Formula & Symmetry & Case & Theory & Result & experimental value \\
\hline
ThSc$_{4}$ & Cmmm & (041)-oriented surface & r2SCAN & surface energy 1.24 J/m² & - \\
Pt3Al & P4/mbm & - & r2SCAN & density 17.23 g/cm³; energy above competing phases -36 meV/atom; cohesive energy 5.89 eV/atom; states at Fermi level 0.51 per eV per atom & Pt3Al (phase not stated): density = 17.453 g/cm³ (X-ray) \\
Y$_{4}$Si$_{3}$ & I$\bar{4}$3d & - & r2SCAN & mean absorption of a small sphere in water from 400 to 700 nm 17.5 μm² per μm³ & - \\
Ca$_{2}$YO$_{3}$ & Immm & - & anisotropic Eliashberg theory in r2SCAN & superconducting temperature by anisotropic Eliashberg theory in r2SCAN, with any correction for spin-orbit coupling 0.6 K & - \\
Sr$_{4}$GeI$_{4}$ & C2/m & - & r2SCAN+rVV10 & net magnetic moment 0.00 μB per atom & - \\
Cu$_{2}$HgGeSe$_{2}$S$_{2}$ & C2 & - & r2SCAN & density 6.01 g/cm³; energy above competing phases 19 meV/atom; cohesive energy 3.22 eV/atom & - \\
TlSc$_{3}$N$_{2}$ & P6$_{3}$/mmc & temperature: 300, mass of: Tl, mass: 27.0 & Boltzmann equation in the hybrid HSE06, with Tl's mass set to 27 & mean width of the phonons, as a share of their frequency, at 300 K by the Boltzmann equation in HSE06, with one element's mass changed 0.64 %; share of the lattice thermal conductivity that is tunnelling between modes at 300 K by the Boltzmann equation in HSE06, with one element's mass changed 0.95 %; share of the heat-carrying phonons' scattering that is by four-phonon collisions at 300 K by the Boltzmann equation in HSE06, with one element's mass changed 5.9 %; free path beyond which half of the heat is carried at 300 K by the Boltzmann equation in HSE06, with one element's mass changed 31.2 nm & - \\
calcite-type FeBO$_{3}$ & R$\bar{3}$c & - & r2SCAN & shear modulus 102 GPa; Young's modulus 260 GPa & shear modulus = 115.1 GPa (trigonal, 298 K, Hill average of single-crystal stiffnesses, Brillouin scattering) \\